Relaxed structures from a DFT study of interstitial Ag at the Zn core of the 30° Shockley partial in ZnS (F-43m)

They can include metastable forms and reference structures, such as a clean host or a free molecule. Learned potentials proposed many of the starting structures, and made any amorphous part.

The defect in the perfect supercell (AgS288Zn288, charge -1), relaxed in r2SCAN:
577
Lattice="19.8046 -18.672 0 19.8046 18.672 0 0 0 15.2456" pbc="T T T"
S 19.809 -16.336 0
Zn 22.008 -15.556 0
S 15.409 -13.214 0
S 22.008 -13.223 0
Zn 17.61 -12.445 0
Zn 24.211 -12.436 0
S 17.608 -10.112 0
S 24.215 -10.104 0.001
Zn 13.206 -9.335 -0.001
Zn 19.811 -9.336 0
Zn 26.422 -9.289 0.001
S 13.206 -7.002 -0.001
S 19.806 -7.003 0
S 26.472 -6.962 0.019
Zn 15.407 -6.228 -0.001
Zn 22.011 -6.226 0.001
S 8.805 -3.89 -0.001
S 15.405 -3.896 -0.001
S 22.001 -3.89 0.003
S 35.209 -3.897 0.015
S 28.513 -3.756 0.05
Zn 11.005 -3.116 -0.001
Zn 17.607 -3.119 0
Zn 24.208 -3.111 0.009
S 4.403 -0.779 -0.001
S 11.005 -0.785 -0.001
S 24.206 -0.772 0.005
S 37.416 -0.775 0.001
S 30.789 -0.661 0.03
Zn 0.002 0 0
Zn 6.603 -0.005 -0.001
Zn 13.207 -0.011 -0.001
Zn 19.807 -0.002 0
Zn 26.407 0.012 0.009
Zn 33.017 0.024 0.001
S 6.602 2.325 -0.001
S 26.403 2.352 0.002
S 33.012 2.364 0.002
Zn 8.805 3.099 0
Zn 28.602 3.132 0.001
Zn 35.214 3.123 0
S 8.802 5.425 0
Zn 11.005 6.212 -0.001
Zn 30.808 6.232 -0.001
S 11.001 8.535 0.004
Zn 13.249 9.24 0.008
Zn 17.595 15.556 0.002
Zn 28.799 -6.145 0.091
Zn 30.757 -2.976 0.092
S 13.383 11.525 0.088
Zn 31.73 -6.147 1.756
Zn 18.71 -15.556 1.905
S 18.709 -13.222 1.906
S 25.296 -13.238 1.905
Zn 14.307 -12.443 1.906
Zn 20.91 -12.446 1.905
S 14.306 -10.109 1.905
S 20.907 -10.114 1.906
S 27.478 -10.146 1.905
Zn 9.905 -9.332 1.903
Zn 16.508 -9.338 1.905
Zn 23.111 -9.332 1.904
S 9.907 -6.998 1.903
S 16.505 -7.005 1.905
S 23.104 -7 1.907
Zn 12.107 -6.226 1.904
Zn 18.708 -6.229 1.904
Zn 25.319 -6.225 1.89
S 5.506 -3.887 1.904
S 12.105 -3.893 1.905
S 18.704 -3.896 1.905
S 25.27 -3.884 1.933
Zn 7.705 -3.112 1.905
Zn 14.307 -3.119 1.905
Zn 20.905 -3.114 1.907
Zn 34.118 -3.084 1.931
S 1.104 -0.776 1.906
S 7.704 -0.781 1.906
S 14.307 -0.788 1.904
S 20.906 -0.78 1.905
S 27.485 -0.722 1.941
S 34.12 -0.744 1.908
Zn 3.302 -0.001 1.905
Zn 9.905 -0.007 1.906
Zn 16.509 -0.011 1.902
Zn 23.108 0.001 1.909
Zn 36.317 0.012 1.905
Zn 29.684 0.058 1.942
S 3.3 2.331 1.905
S 9.904 2.321 1.907
S 16.51 2.319 1.899
S 23.106 2.337 1.903
S 36.316 2.348 1.906
S 29.697 2.388 1.92
Zn 5.5 3.106 1.904
Zn 12.106 3.096 1.903
Zn 18.707 3.109 1.899
Zn 25.304 3.123 1.907
Zn 31.909 3.127 1.909
S 12.107 5.422 1.904
S 18.709 5.441 1.891
S 25.305 5.458 1.901
S 31.909 5.463 1.907
Zn 7.693 6.206 1.902
Zn 14.316 6.18 1.912
Zn 20.905 6.226 1.896
Zn 27.504 6.237 1.904
S 14.332 8.494 1.925
S 20.91 8.559 1.891
S 27.508 8.57 1.901
Zn 9.883 9.274 1.937
Zn 16.506 9.335 1.893
Zn 23.106 9.341 1.898
S 16.555 11.664 1.916
S 23.116 11.674 1.899
Zn 18.732 12.449 1.91
Zn 25.312 12.453 1.901
S 18.714 14.784 1.905
Zn 20.907 15.562 1.903
S 31.915 -3.754 2.007
Zn 27.449 -3.057 1.961
S 29.597 -7.109 2.081
S 13.158 11.705 3.707
S 19.807 -16.338 3.812
Zn 22.006 -15.56 3.811
S 15.405 -13.223 3.812
S 22.005 -13.228 3.812
Zn 17.606 -12.45 3.811
Zn 24.207 -12.446 3.812
S 11.003 -10.106 3.811
S 17.605 -10.116 3.811
S 24.2 -10.116 3.814
Zn 13.205 -9.336 3.811
Zn 19.807 -9.339 3.811
Zn 26.407 -9.331 3.811
S 13.204 -7.003 3.81
S 19.801 -7.006 3.811
S 26.345 -7 3.84
Zn 8.809 -6.221 3.809
Zn 15.405 -6.23 3.809
Zn 22.005 -6.225 3.809
S 8.807 -3.889 3.81
S 15.405 -3.898 3.81
S 21.987 -3.891 3.82
S 28.585 -3.876 3.84
S 35.221 -3.891 3.822
Zn 4.405 -3.108 3.81
Zn 11.007 -3.116 3.811
Zn 17.606 -3.122 3.809
Zn 24.185 -3.108 3.832
S 4.405 -0.775 3.811
S 11.006 -0.785 3.811
S 17.608 -0.791 3.806
S 24.194 -0.769 3.823
S 37.412 -0.778 3.812
S 30.783 -0.72 3.842
Zn -0.001 -0.002 3.812
Zn 6.605 0.001 3.811
Zn 13.208 -0.011 3.81
Zn 19.807 -0.004 3.809
Zn 26.388 0.032 3.841
Zn 33 0.005 3.813
S 6.604 2.332 3.811
S 13.21 2.318 3.809
S 19.809 2.329 3.803
S 33.005 2.346 3.815
S 26.395 2.365 3.824
Zn 8.806 3.11 3.811
Zn 15.413 3.088 3.809
Zn 22.006 3.114 3.807
Zn 28.595 3.141 3.826
Zn 35.207 3.113 3.812
S 8.806 5.439 3.81
S 15.423 5.412 3.81
S 22.009 5.447 3.8
S 28.601 5.473 3.815
Zn 11.017 6.206 3.816
Zn 17.613 6.218 3.8
Zn 24.206 6.231 3.806
Zn 30.807 6.232 3.813
S 11.02 8.525 3.828
S 17.621 8.547 3.795
S 24.211 8.565 3.802
Zn 19.812 9.334 3.8
Zn 26.408 9.345 3.806
Zn 13.2 9.379 3.774
S 19.834 11.667 3.808
S 26.415 11.677 3.806
Zn 15.364 12.439 3.775
Zn 22.022 12.452 3.808
S 22.013 14.786 3.809
Zn 17.608 15.554 3.813
Zn 28.538 -6.225 3.905
Zn 30.784 -3.054 3.88
Zn 31.911 -6.225 5.632
Zn 18.702 -15.565 5.717
S 18.704 -13.23 5.717
S 25.311 -13.225 5.716
Zn 20.905 -12.451 5.717
Zn 14.303 -12.45 5.717
S 14.303 -10.115 5.716
S 20.901 -10.118 5.719
S 27.509 -10.111 5.718
Zn 9.904 -9.331 5.716
Zn 16.504 -9.342 5.716
Zn 23.105 -9.337 5.719
S 9.907 -6.998 5.715
S 16.5 -7.009 5.716
S 23.076 -7.004 5.728
Zn 12.107 -6.227 5.716
Zn 18.7 -6.231 5.714
Zn 25.27 -6.216 5.739
S 5.509 -3.884 5.715
S 12.105 -3.895 5.716
S 18.697 -3.898 5.718
S 25.287 -3.88 5.735
S 31.897 -3.883 5.746
Zn 7.708 -3.108 5.715
Zn 14.307 -3.123 5.716
Zn 20.895 -3.113 5.724
Zn 27.492 -3.101 5.738
Zn 34.099 -3.119 5.718
S 1.103 -0.777 5.717
S 7.707 -0.776 5.716
S 14.308 -0.793 5.714
S 20.898 -0.779 5.719
S 27.489 -0.76 5.736
S 34.101 -0.778 5.719
Zn 3.302 0.002 5.716
Zn 9.908 -0.001 5.716
Zn 16.511 -0.022 5.713
Zn 23.096 0.007 5.724
Zn 29.686 0.032 5.744
Zn 36.302 -0.007 5.716
S 3.304 2.335 5.717
S 9.908 2.329 5.716
S 16.518 2.305 5.707
S 23.099 2.342 5.718
S 36.307 2.331 5.717
S 29.694 2.365 5.73
Zn 5.505 3.116 5.716
Zn 12.113 3.1 5.716
Zn 18.711 3.103 5.71
Zn 25.295 3.13 5.727
Zn 31.903 3.116 5.721
S 12.117 5.427 5.719
S 18.719 5.434 5.702
S 25.301 5.463 5.718
S 31.905 5.453 5.718
Zn 7.71 6.23 5.714
Zn 14.312 6.226 5.695
Zn 20.912 6.222 5.707
Zn 27.5 6.242 5.719
S 14.313 8.555 5.671
S 20.922 8.554 5.702
S 27.506 8.574 5.715
Zn 9.911 9.342 5.713
Zn 16.509 9.336 5.692
Zn 23.114 9.341 5.708
S 16.508 11.667 5.676
S 23.129 11.674 5.707
Zn 18.702 12.444 5.697
Zn 25.321 12.456 5.712
S 18.713 14.78 5.718
Zn 20.908 15.559 5.716
S 29.705 -6.999 5.757
S 13.217 11.663 7.518
S 19.805 -16.339 7.622
Zn 22.006 -15.56 7.622
S 15.401 -13.23 7.622
S 22.008 -13.226 7.622
Zn 17.602 -12.454 7.622
Zn 24.211 -12.444 7.622
S 11.002 -10.109 7.622
S 17.6 -10.12 7.622
S 24.207 -10.112 7.624
Zn 13.204 -9.339 7.622
Zn 19.802 -9.342 7.623
Zn 26.413 -9.328 7.625
S 13.204 -7.005 7.622
S 19.785 -7.009 7.624
S 26.391 -6.995 7.63
Zn 8.809 -6.221 7.621
Zn 15.406 -6.232 7.623
Zn 21.98 -6.222 7.627
Zn 28.6 -6.216 7.64
S 8.806 -3.888 7.621
S 15.402 -3.9 7.623
S 21.992 -3.888 7.628
S 28.59 -3.879 7.643
S 35.208 -3.895 7.625
Zn 4.408 -3.106 7.62
Zn 11.007 -3.116 7.621
Zn 17.603 -3.124 7.625
Zn 24.193 -3.103 7.636
Zn 30.797 -3.11 7.644
S 4.407 -0.773 7.621
S 11.007 -0.785 7.621
S 17.606 -0.792 7.623
S 24.191 -0.768 7.63
S 30.794 -0.767 7.633
S 37.407 -0.78 7.623
Zn 6.606 0.004 7.621
Zn 13.21 -0.016 7.62
Zn 19.803 -0.003 7.625
Zn 26.392 0.011 7.637
Zn 32.999 -0.007 7.628
S 6.606 2.336 7.621
S 13.213 2.312 7.617
S 19.805 2.329 7.62
S 26.395 2.349 7.629
S 33.003 2.334 7.625
Zn 8.808 3.115 7.62
Zn 15.416 3.084 7.605
Zn 22.002 3.116 7.624
Zn 28.592 3.136 7.63
Zn 35.204 3.105 7.623
S 8.809 5.446 7.621
S 15.427 5.409 7.582
S 22.007 5.449 7.618
S 28.599 5.468 7.624
Zn 11.014 6.223 7.618
Zn 17.615 6.216 7.603
Zn 24.202 6.236 7.622
Zn 30.805 6.228 7.624
S 17.627 8.546 7.587
S 11.015 8.551 7.617
S 24.209 8.568 7.618
Zn 13.219 9.335 7.581
Zn 19.817 9.335 7.603
Zn 26.407 9.346 7.621
S 19.838 11.668 7.588
S 26.415 11.679 7.62
Zn 15.413 12.437 7.59
Zn 22.026 12.453 7.607
S 22.017 14.787 7.619
Zn 17.599 15.553 7.622
Zn 19.8 18.669 7.622
Zn 31.912 -6.225 9.423
S 14.356 8.473 9.432
Zn 18.701 -15.565 9.528
S 18.703 -13.23 9.527
S 25.311 -13.225 9.528
Zn 14.303 -12.451 9.528
Zn 20.904 -12.451 9.527
S 14.303 -10.116 9.528
S 20.9 -10.119 9.527
S 27.514 -10.112 9.53
Zn 9.903 -9.332 9.527
Zn 16.505 -9.342 9.529
Zn 23.103 -9.338 9.529
S 9.906 -6.999 9.527
S 16.501 -7.008 9.531
S 23.076 -7.005 9.525
S 29.715 -7.005 9.513
Zn 12.107 -6.227 9.528
Zn 18.702 -6.231 9.536
Zn 25.272 -6.22 9.524
S 5.507 -3.885 9.527
S 12.105 -3.895 9.528
S 18.699 -3.898 9.531
S 25.29 -3.883 9.534
S 31.898 -3.892 9.534
Zn 7.706 -3.111 9.527
Zn 14.306 -3.121 9.529
Zn 20.898 -3.114 9.534
Zn 34.101 -3.126 9.538
S 1.106 -0.774 9.526
S 7.705 -0.78 9.526
S 14.307 -0.791 9.528
S 20.899 -0.779 9.532
S 27.494 -0.766 9.536
S 34.102 -0.783 9.534
Zn 3.304 0.004 9.527
Zn 9.906 -0.007 9.526
Zn 16.508 -0.014 9.527
Zn 23.098 0.005 9.537
Zn 29.692 0.024 9.53
Zn 36.301 -0.008 9.53
S 3.305 2.336 9.527
S 9.905 2.323 9.524
S 16.511 2.316 9.519
S 23.1 2.34 9.53
S 36.306 2.33 9.529
S 29.696 2.359 9.527
Zn 5.506 3.116 9.527
Zn 12.109 3.089 9.521
Zn 18.706 3.109 9.524
Zn 25.297 3.126 9.531
Zn 31.904 3.113 9.531
S 12.116 5.414 9.512
S 18.709 5.44 9.515
S 25.302 5.46 9.527
S 31.906 5.451 9.528
Zn 7.71 6.229 9.529
Zn 14.327 6.161 9.486
Zn 20.905 6.227 9.522
Zn 27.5 6.239 9.53
S 20.911 8.559 9.516
S 27.506 8.571 9.527
Zn 9.919 9.334 9.529
Zn 16.525 9.331 9.491
Zn 23.106 9.343 9.523
S 16.58 11.661 9.458
S 23.118 11.676 9.519
Zn 18.753 12.45 9.493
Zn 25.313 12.454 9.524
S 18.72 14.785 9.523
Zn 20.912 15.565 9.524
Zn 27.498 -3.107 9.553
S 13.412 11.541 11.075
Zn 13.264 9.244 11.327
S 19.807 -16.337 11.432
Zn 22.006 -15.56 11.432
S 15.404 -13.224 11.433
S 22.004 -13.228 11.432
Zn 17.606 -12.45 11.433
Zn 24.205 -12.448 11.432
S 11.003 -10.108 11.432
S 17.606 -10.116 11.434
S 24.199 -10.118 11.432
Zn 13.205 -9.337 11.433
Zn 19.808 -9.339 11.435
Zn 26.407 -9.333 11.437
S 13.204 -7.004 11.434
S 19.805 -7.006 11.438
S 26.352 -7.004 11.416
Zn 8.806 -6.222 11.432
Zn 15.405 -6.23 11.436
Zn 22.011 -6.226 11.447
Zn 28.562 -6.237 11.386
S 8.805 -3.89 11.433
S 15.404 -3.897 11.435
S 21.994 -3.891 11.437
S 35.224 -3.892 11.435
Zn 4.404 -3.109 11.432
Zn 11.006 -3.117 11.433
Zn 17.605 -3.119 11.437
Zn 24.196 -3.112 11.441
Zn 30.786 -3.093 11.431
S 4.404 -0.777 11.432
S 11.005 -0.786 11.432
S 17.606 -0.787 11.434
S 24.199 -0.773 11.438
S 37.414 -0.775 11.434
S 30.788 -0.742 11.425
Zn 0.001 0 11.432
Zn 6.604 -0.002 11.432
Zn 13.207 -0.012 11.433
Zn 19.805 -0.001 11.437
Zn 26.397 0.02 11.435
Zn 33 -0.005 11.444
S 6.602 2.328 11.432
S 13.207 2.317 11.431
S 19.805 2.332 11.431
S 33.006 2.339 11.435
S 26.398 2.355 11.433
Zn 8.805 3.102 11.43
Zn 15.411 3.088 11.426
Zn 22.003 3.116 11.436
Zn 28.6 3.13 11.435
Zn 35.206 3.111 11.434
S 8.804 5.429 11.431
S 15.416 5.413 11.412
S 22.004 5.45 11.429
S 28.603 5.465 11.432
Zn 11.015 6.19 11.419
Zn 17.606 6.221 11.419
Zn 24.201 6.232 11.433
Zn 30.807 6.229 11.433
S 11.031 8.511 11.41
S 17.611 8.552 11.41
S 24.206 8.566 11.429
Zn 19.805 9.338 11.42
Zn 26.404 9.344 11.432
S 19.83 11.671 11.414
S 26.411 11.677 11.431
Zn 15.49 12.447 11.376
Zn 22.02 12.453 11.426
S 22.012 14.786 11.432
Zn 17.609 15.559 11.43
S 28.587 -3.891 11.454
Ag 12.192 11.447 13.116
Zn 18.712 -15.554 13.339
S 18.71 -13.22 13.339
S 25.286 -13.25 13.339
Zn 14.306 -12.445 13.339
Zn 20.911 -12.444 13.339
S 27.457 -10.176 13.341
S 14.306 -10.111 13.339
S 20.909 -10.112 13.34
Zn 9.903 -9.332 13.338
Zn 16.508 -9.338 13.339
Zn 23.113 -9.331 13.343
S 29.499 -7.152 13.255
S 9.905 -6.999 13.338
S 16.505 -7.005 13.34
S 23.116 -6.999 13.348
Zn 12.106 -6.226 13.339
Zn 18.707 -6.228 13.342
S 5.505 -3.887 13.338
S 12.105 -3.894 13.339
S 18.704 -3.895 13.341
S 25.285 -3.887 13.342
S 31.91 -3.677 13.341
Zn 7.705 -3.113 13.338
Zn 14.306 -3.12 13.34
Zn 20.905 -3.114 13.345
Zn 34.127 -3.096 13.348
S 1.102 -0.778 13.338
S 7.704 -0.782 13.338
S 14.307 -0.789 13.339
S 20.905 -0.779 13.341
S 27.495 -0.741 13.336
S 34.129 -0.745 13.346
Zn 3.3 -0.004 13.339
Zn 9.905 -0.008 13.338
Zn 16.508 -0.011 13.339
Zn 23.107 0.002 13.345
Zn 29.699 0.028 13.335
Zn 36.32 0.016 13.342
S 3.295 2.327 13.339
S 9.904 2.321 13.337
S 16.509 2.319 13.335
S 23.104 2.338 13.339
S 29.701 2.367 13.339
S 36.318 2.351 13.34
Zn 5.495 3.096 13.339
Zn 12.106 3.097 13.338
Zn 18.705 3.111 13.336
Zn 25.303 3.122 13.342
Zn 31.908 3.122 13.339
S 12.106 5.423 13.336
S 18.705 5.443 13.329
S 25.304 5.457 13.337
S 31.909 5.459 13.338
Zn 7.683 6.182 13.341
Zn 14.313 6.188 13.317
Zn 20.902 6.228 13.334
Zn 27.503 6.236 13.338
S 14.318 8.508 13.293
S 20.906 8.56 13.329
S 27.506 8.569 13.336
Zn 9.859 9.232 13.316
Zn 16.5 9.332 13.317
Zn 23.103 9.341 13.334
S 16.545 11.665 13.302
S 23.115 11.674 13.334
Zn 18.729 12.448 13.321
Zn 25.311 12.453 13.337
S 18.711 14.784 13.34
Zn 20.905 15.56 13.339
Zn 25.339 -6.229 13.374
Zn 27.475 -3.08 13.352
Zn 31.122 -5.459 14.692
S 11.005 -10.106 15.243
Zn 8.806 -6.222 15.243
Zn 4.403 -3.111 15.244
S 17.608 -0.787 15.244
S 13.208 2.318 15.243
S 19.807 2.331 15.24
Zn 15.409 3.097 15.24
Zn 22.006 3.114 15.244
S 15.409 5.424 15.234
S 22.006 5.448 15.237
S 28.604 5.467 15.244
Zn 17.602 6.224 15.234
Zn 24.203 6.231 15.242
S 17.605 8.555 15.227
S 24.207 8.565 15.238
Zn 19.8 9.339 15.234
Zn 26.405 9.343 15.242
S 19.82 11.672 15.236
S 26.412 11.676 15.242
Zn 15.475 12.426 15.232
Zn 22.013 12.45 15.24
S 22.011 14.784 15.243
